First-principles data

MgPt2Be2 (space group P42/mnm), (310) slab by GGA-PBEsol -> work function Φ 4.44 eV
RbIrNbO6 (space group Cm) by r²SCAN -> crystal density 5.63 g/cm^3, decomposition energy ΔE_d (compound minus competing phases) 23 meV/atom, atomization energy per atom 5.30 eV per atom
zircon-type tantalum borate, temperature: 300, mass of: Ta, mass: 92.9 by Boltzmann equation in PET-MAD, on a structure that the potential relaxed and DFT didn't, with Ta's mass set to 92.9 -> coherence fraction κ_C/κ_L at room temperature (MLIP, BTE, one element's mass changed) 1.45 %, four-phonon scattering fraction for heat-carrying phonons at room temperature (BTE, MLIP, one element's mass changed) 2.3 %, Λ_50 at room temperature (phonon BTE, MLIP, mass of one element changed) 127.0 nm, phonon BTE thermal conductivity in the a direction at room temperature from an ML potential with a modified mass for one atomic species 37.72 W/(m·K), BTE-calculated LTC along the b axis at room temperature using a machine-learned force field with one element assigned a different mass 37.72 W/(m·K), c-axis κ_L at room temperature (MLIP, phonon BTE, one element's mass modified) 50.52 W/(m·K)
YIn11N12 (space group P3m1) by HSE06 with spin-orbit coupling where it matters, at 300 K -> m*_DOS,e (HSE06) 0.09 m_0
CsGaTe2 (space group C2/m) by r2SCAN+rVV10 -> crystal density 4.74 g/cm^3, decomposition energy ΔE_d (compound minus competing phases) 33 meV/atom, atomization energy per atom 3.07 eV per atom
Pd2HfS6 (space group P-3m1) by r2SCAN+rVV10 -> B_0 43 GPa
Hf3TeSe5 (space group P31m), (10-10) surface by r2SCAN+rVV10 -> surface energy per unit area 0.90 J m-2
LiYSnTe3 (space group Imm2) by r2SCAN+rVV10 -> net spin moment 0.00 μB/atom
magnesium bismuthide (space group I-42d), temperature: 900, bands: hse06, carriers: holes, doping: 19 by AMSET without the carriers' screening of phonons (r2SCAN's bands fitted to HSE06's, with spin-orbit coupling) -> μ_h (AMSET, 900 K) 29 cm² V⁻¹ s⁻¹, second-best-axis μ_p at 900 K computed with AMSET 28 cm² V⁻¹ s⁻¹, fraction of hole scattering due to polar phonons in the pure crystal at 900 K 91 %, 1/τ_POP (holes, pure crystal, 900 K) 117.0 per ps, AMSET-calculated mobility at 900 K for a hole concentration of 10¹⁹ cm⁻³ 26 cm² V⁻¹ s⁻¹, AMSET-predicted p-type electrical conductivity at a carrier density of 10¹⁹ cm⁻³ and T = 900 K 45 S/cm
CaYSe2 (space group P4/mmm) by r²SCAN -> shear modulus G 43 GPa, E 107 GPa
Sr2TiGeO6 (space group Fm-3m) by PBE0 -> atomic volume 11.3 Å³/atom
Ca2Pd2Sn (space group C2/c), (101) slab by r²SCAN -> surface energy per unit area 0.83 J m-2